{"formula": "LaAgZn2 (001)", "sg": "Pnma, No. 62", "case": "15.3 Å slab", "xc": "SOGGA", "remark": "doubtful: it includes the strain energy of another functional's geometry", "γ_surf [J/m2]": 1.04}
{"formula": "Ca3Mg2In2 (001)", "sg": "Immm, No. 71", "case": "10.5 Å slab", "xc": "hybrid DFT (HSE06)", "remark": "doubtful: it includes the strain energy of another functional's geometry", "γ_surf [J/m2]": 0.59}
{"formula": "CaNi4Si2 (101)", "sg": "I4/mcm, No. 140", "case": "12.7 Å slab", "xc": "DFT (PBEsol)", "γ_surf [J/m2]": 1.82}
{"formula": "Sc8Hf2Zr (110)", "sg": "P-1, No. 2", "case": "8.6 Å slab", "xc": "PET-OMat-S (machine-learned potential)", "γ_surf [J/m2]": 1.34}
{"formula": "ilmenite-type ZnSnO3 (10-11)", "case": "13.1 Å slab", "xc": "rigid-ion Morse (force field)", "γ_surf [J/m2]": 2.51}
{"formula": "KAg3Te2", "sg": "C2/m", "case": "(110) surface, 4.3 Å film", "xc": "DFT (r2SCAN)", "γ_surf [J/m2]": 0.32}
{"formula": "Ti3Ni3GeSi2 (10-10)", "sg": "P-62m, No. 189", "case": "15.8 Å slab", "xc": "MACE-MPA-0 (machine-learned potential)", "γ_surf [J/m2]": 2.60}
{"formula": "CaMgGe (001)", "sg": "Pnma, No. 62", "case": "16.6 Å slab", "xc": "DFT (LDA)", "remark": "doubtful: it includes the strain energy of another functional's geometry", "γ_surf [J/m2]": 0.96}